DFT results

## ZrVF6 [Fm-3m], F 1s core level
HSE06 results
binding energy from the valence band top: 684.70 eV

## CaMoO3 [Pnma], Ca 2p core level, reference: calcium, in space group 225
r2SCAN results
binding energy from the valence band top: 346.26 eV
binding energy shift: 0.06 eV
initial state part of the shift: -1.91 eV
screening part of the shift: 1.97 eV